{"compound": "Y2NiGa3", "space_group": "Cm", "method": "r²SCAN", "per-atom electron population of the occupied Y(4d) states": 2.1, "occupied Y 4d band center relative to the Fermi level [eV]": -2.32, "per-atom electron population of the occupied Ni(3d) states": 8.8, "occupied Ni 3d band center relative to the Fermi level [eV]": -1.69, "per-atom electron population of the occupied Ga(4s) states": 1.1, "occupied Ga 4s band center relative to the Fermi level [eV]": -6.67}
{"compound": "Ca3FeN3", "space_group": "Cmcm", "method": "r²SCAN", "per-atom electron population of the occupied Fe(3d) states": 6.2, "barycentre of the filled part of the Fe 3d band referenced to the valence band edge Ev [eV]": -3.33, "per-atom electron population of the occupied N(2p) states": 4.6, "barycentre of the filled part of the N 2p band referenced to the valence band edge Ev [eV]": -2.87}